Computed values

Within r²SCAN, the 121Sb Mössbauer spectrum of Pd2BiSb (P-6m2) is found to have an isomeric shift of Sb referred to InSb of -0.96 mm/s, a Sb quadrupole coupling constant of -0.98 mm/s, an EFG tensor eigenvalue V$_{zz}$ for Sb of 2.23 ×10²¹ V/m² and an EFG asymmetry parameter η at the Sb site of 0.00.
Within r2SCAN+rVV10, the 121Sb Mössbauer effect in VTl$_{3}$Sb$_{3}$Se$_{8}$ (R$\bar{3}$m, No. 166) is found to have an isomeric shift of Sb referred to InSb of -6.60 mm/s, a Sb quadrupole coupling constant of -1.81 mm/s, an EFG tensor eigenvalue V$_{zz}$ for Sb of 4.12 ×10²¹ V/m² and an EFG asymmetry parameter η at the Sb site of 0.53.
The 121Sb Mössbauer effect in Np$_{2}$RbSbS$_{8}$ (Cm, No. 8) was studied in r2SCAN+rVV10, where its isomeric shift of Sb referred to InSb equals -4.31 mm/s, its Sb quadrupole coupling constant equals 9.54 mm/s, its EFG tensor eigenvalue V$_{zz}$ for Sb equals -21.8 ×10²¹ V/m² and its EFG asymmetry parameter η at the Sb site equals 0.68.
The 121Sb Mössbauer effect in NbSbF$_{10}$ (P$\bar{1}$, No. 2) was studied in r2SCAN+rVV10, where its isomeric shift of Sb referred to InSb equals 9.87 mm/s, its Sb quadrupole coupling constant equals 4.11 mm/s, its EFG tensor eigenvalue V$_{zz}$ for Sb equals -9.38 ×10²¹ V/m² and its EFG asymmetry parameter η at the Sb site equals 0.73.
Within r2SCAN+rVV10, the 121Sb Mössbauer effect in SbAt$_{3}$Br$_{2}$Cl$_{6}$ (P$\bar{1}$, No. 2) is found to have an isomeric shift of Sb referred to InSb of 4.12 mm/s, a Sb quadrupole coupling constant of -4.33 mm/s, an EFG tensor eigenvalue V$_{zz}$ for Sb of 9.87 ×10²¹ V/m² and an EFG asymmetry parameter η at the Sb site of 0.60.
Within r2SCAN+rVV10, the 121Sb Mössbauer effect in Y$_{3}$SbTe$_{2}$ (Immm, No. 71) is found to have an isomeric shift of Sb referred to InSb of 1.77 mm/s, a Sb quadrupole coupling constant of -1.62 mm/s, an EFG tensor eigenvalue V$_{zz}$ for Sb of 3.70 ×10²¹ V/m² and an EFG asymmetry parameter η at the Sb site of 0.43.
The 121Sb Mössbauer spectrum of Pd4Cu3Sb2 (C2/m) was studied in r²SCAN, where its isomeric shift of Sb referred to InSb equals 1.24 mm/s, its Sb quadrupole coupling constant equals 2.32 mm/s, its EFG tensor eigenvalue V$_{zz}$ for Sb equals -5.30 ×10²¹ V/m² and its EFG asymmetry parameter η at the Sb site equals 0.44.
The 121Sb Mössbauer spectrum of RbSbO2 (C2/c) was studied in r²SCAN, where its isomeric shift of Sb referred to InSb equals -1.04 mm/s, its Sb quadrupole coupling constant equals 16.75 mm/s, its EFG tensor eigenvalue V$_{zz}$ for Sb equals -38.2 ×10²¹ V/m² and its EFG asymmetry parameter η at the Sb site equals 0.58.
The 121Sb Mössbauer effect in SbP$_{2}$O$_{7}$ (P2$_{1}$, No. 4) was studied in r²SCAN, where its isomeric shift of Sb referred to InSb equals -3.28 mm/s, its Sb quadrupole coupling constant equals -1.38 mm/s, its EFG tensor eigenvalue V$_{zz}$ for Sb equals 3.15 ×10²¹ V/m² and its EFG asymmetry parameter η at the Sb site equals 0.77.
The 121Sb Mössbauer effect in BaSb$_{2}$Se$_{4}$ (Cmcm, No. 63) was studied in r2SCAN+rVV10, where its isomeric shift of Sb referred to InSb equals -7.50 mm/s, its Sb quadrupole coupling constant equals 2.34 mm/s, its EFG tensor eigenvalue V$_{zz}$ for Sb equals -5.35 ×10²¹ V/m² and its EFG asymmetry parameter η at the Sb site equals 0.34.
Within r2SCAN+rVV10, the 121Sb Mössbauer effect in AuBa$_{7}$Sb$_{2}$O$_{2}$ (I4/mmm, No. 139) is found to have an isomeric shift of Sb referred to InSb of 1.22 mm/s, a Sb quadrupole coupling constant of 2.49 mm/s, an EFG tensor eigenvalue V$_{zz}$ for Sb of -5.69 ×10²¹ V/m² and an EFG asymmetry parameter η at the Sb site of 0.09.
The 121Sb Mössbauer spectrum of Eu3Zn2Sb3O14 (R-3m) was studied in r²SCAN, where its isomeric shift of Sb referred to InSb equals 8.15 mm/s, its Sb quadrupole coupling constant equals 6.45 mm/s, its EFG tensor eigenvalue V$_{zz}$ for Sb equals -14.7 ×10²¹ V/m² and its EFG asymmetry parameter η at the Sb site equals 0.09.
The 121Sb Mössbauer spectrum of Zr4GeC2Sb (P-6m2) was studied in r²SCAN, where its isomeric shift of Sb referred to InSb equals 0.23 mm/s, its Sb quadrupole coupling constant equals 9.97 mm/s, its EFG tensor eigenvalue V$_{zz}$ for Sb equals -22.7 ×10²¹ V/m² and its EFG asymmetry parameter η at the Sb site equals 0.00.
Within r2SCAN+rVV10, the 121Sb Mössbauer effect in RbSbP$_{2}$S$_{6}$ (P2$_{1}$, No. 4) is found to have an isomeric shift of Sb referred to InSb of -6.75 mm/s, a Sb quadrupole coupling constant of 6.40 mm/s, an EFG tensor eigenvalue V$_{zz}$ for Sb of -14.6 ×10²¹ V/m² and an EFG asymmetry parameter η at the Sb site of 0.16.
The 121Sb Mössbauer effect in Ba$_{7}$SbSe$_{5}$ (Cmcm, No. 63) was studied in r2SCAN+rVV10, where its isomeric shift of Sb referred to InSb equals 1.00 mm/s, its Sb quadrupole coupling constant equals 5.59 mm/s, its EFG tensor eigenvalue V$_{zz}$ for Sb equals -12.8 ×10²¹ V/m² and its EFG asymmetry parameter η at the Sb site equals 0.62.
The 121Sb Mössbauer effect in Ag$_{5}$SbS$_{6}$ (C2/m, No. 12) was studied in r²SCAN, where its isomeric shift of Sb referred to InSb equals 0.52 mm/s, its Sb quadrupole coupling constant equals -0.65 mm/s, its EFG tensor eigenvalue V$_{zz}$ for Sb equals 1.48 ×10²¹ V/m² and its EFG asymmetry parameter η at the Sb site equals 0.71.
Within r2SCAN+rVV10, the 121Sb Mössbauer effect in CuKCs$_{4}$Sb$_{2}$ (R$\bar{3}$m, No. 166) is found to have an isomeric shift of Sb referred to InSb of 0.93 mm/s and a Sb quadrupole coupling constant of 0.00 mm/s.
Within r²SCAN, the 121Sb Mössbauer spectrum of ScSbSe (P4/nmm) is found to have an isomeric shift of Sb referred to InSb of -1.40 mm/s, a Sb quadrupole coupling constant of 12.58 mm/s, an EFG tensor eigenvalue V$_{zz}$ for Sb of -28.7 ×10²¹ V/m² and an EFG asymmetry parameter η at the Sb site of 0.00.
The 121Sb Mössbauer effect in Ti$_{6}$SiSb$_{2}$ (P$\bar{6}$2m, No. 189) was studied in r²SCAN, where its isomeric shift of Sb referred to InSb equals 2.25 mm/s, its Sb quadrupole coupling constant equals -1.87 mm/s, its EFG tensor eigenvalue V$_{zz}$ for Sb equals 4.27 ×10²¹ V/m² and its EFG asymmetry parameter η at the Sb site equals 0.00.
Within r²SCAN, the 121Sb Mössbauer effect in Ga$_{2}$Cu$_{3}$CaSb$_{2}$O$_{12}$ (Pn$\bar{3}$, No. 201) is found to have an isomeric shift of Sb referred to InSb of 8.19 mm/s, a Sb quadrupole coupling constant of 0.57 mm/s, an EFG tensor eigenvalue V$_{zz}$ for Sb of -1.31 ×10²¹ V/m² and an EFG asymmetry parameter η at the Sb site of 0.00.
The 121Sb Mössbauer spectrum of Tl3CrSb2Se6 (C2/m) was studied in r2SCAN+rVV10, where its isomeric shift of Sb referred to InSb equals -7.72 mm/s, its Sb quadrupole coupling constant equals -0.58 mm/s, its EFG tensor eigenvalue V$_{zz}$ for Sb equals 1.33 ×10²¹ V/m² and its EFG asymmetry parameter η at the Sb site equals 0.23.
The 121Sb Mössbauer effect in RhSbO$_{4}$ (I4$_{1}$md, No. 109) was studied in r²SCAN, where its isomeric shift of Sb referred to InSb equals 7.06 mm/s, its Sb quadrupole coupling constant equals 3.16 mm/s, its EFG tensor eigenvalue V$_{zz}$ for Sb equals -7.21 ×10²¹ V/m² and its EFG asymmetry parameter η at the Sb site equals 0.42.
The 121Sb Mössbauer effect in Ta$_{3}$Sb (P4/mmm, No. 123) was studied in r²SCAN, where its isomeric shift of Sb referred to InSb equals 2.79 mm/s, its Sb quadrupole coupling constant equals -2.02 mm/s, its EFG tensor eigenvalue V$_{zz}$ for Sb equals 4.62 ×10²¹ V/m² and its EFG asymmetry parameter η at the Sb site equals 0.00.
The 121Sb Mössbauer spectrum of Ni4Sb3Se5 (R3) was studied in r²SCAN, where its isomeric shift of Sb referred to InSb equals -2.35 mm/s, its Sb quadrupole coupling constant equals -11.87 mm/s, its EFG tensor eigenvalue V$_{zz}$ for Sb equals 27.1 ×10²¹ V/m² and its EFG asymmetry parameter η at the Sb site equals 0.22.
Within r²SCAN, the 121Sb Mössbauer effect in GaNbSb (P4/nmm, No. 129) is found to have an isomeric shift of Sb referred to InSb of 0.72 mm/s, a Sb quadrupole coupling constant of -3.52 mm/s, an EFG tensor eigenvalue V$_{zz}$ for Sb of 8.02 ×10²¹ V/m² and an EFG asymmetry parameter η at the Sb site of 0.00.
The 121Sb Mössbauer effect in Cs$_{5}$Sb$_{2}$Br$_{12}$ (C2/m, No. 12) was studied in r2SCAN+rVV10, where its isomeric shift of Sb referred to InSb equals -7.27 mm/s, its Sb quadrupole coupling constant equals 0.55 mm/s, its EFG tensor eigenvalue V$_{zz}$ for Sb equals -1.25 ×10²¹ V/m² and its EFG asymmetry parameter η at the Sb site equals 0.17.
Within r2SCAN+rVV10, the 121Sb Mössbauer effect in K$_{2}$CsSbS$_{4}$ (I$\bar{4}$2m, No. 121) is found to have an isomeric shift of Sb referred to InSb of 2.96 mm/s, a Sb quadrupole coupling constant of -0.79 mm/s, an EFG tensor eigenvalue V$_{zz}$ for Sb of 1.81 ×10²¹ V/m² and an EFG asymmetry parameter η at the Sb site of 0.00.
The 121Sb Mössbauer effect in CuRb$_{2}$SbCl$_{6}$ (Fm$\bar{3}$m, No. 225) was studied in r2SCAN+rVV10, where its isomeric shift of Sb referred to InSb equals -10.04 mm/s and its Sb quadrupole coupling constant equals 0.00 mm/s.
Within r²SCAN, the 121Sb Mössbauer effect in AuCs$_{4}$Sb (C2/c, No. 15) is found to have an isomeric shift of Sb referred to InSb of 0.53 mm/s, a Sb quadrupole coupling constant of -2.74 mm/s, an EFG tensor eigenvalue V$_{zz}$ for Sb of 6.26 ×10²¹ V/m² and an EFG asymmetry parameter η at the Sb site of 0.52.
The 121Sb Mössbauer effect in Au$_{4}$Sb (Imma, No. 74) was studied in r²SCAN, where its isomeric shift of Sb referred to InSb equals -4.66 mm/s, its Sb quadrupole coupling constant equals 2.98 mm/s, its EFG tensor eigenvalue V$_{zz}$ for Sb equals -6.79 ×10²¹ V/m² and its EFG asymmetry parameter η at the Sb site equals 0.23.
Within r2SCAN+rVV10, the 121Sb Mössbauer spectrum of Ca5Sb3 (P63/mcm) is found to have an isomeric shift of Sb referred to InSb of 1.41 mm/s, a Sb quadrupole coupling constant of 2.00 mm/s, an EFG tensor eigenvalue V$_{zz}$ for Sb of 4.55 ×10²¹ V/m² and an EFG asymmetry parameter η at the Sb site of 0.99.
The 121Sb Mössbauer effect in La$_{3}$SrSb$_{3}$ (P2$_{1}$3, No. 198) was studied in r2SCAN+rVV10, where its isomeric shift of Sb referred to InSb equals 1.30 mm/s, its Sb quadrupole coupling constant equals -3.05 mm/s, its EFG tensor eigenvalue V$_{zz}$ for Sb equals 6.96 ×10²¹ V/m² and its EFG asymmetry parameter η at the Sb site equals 0.14.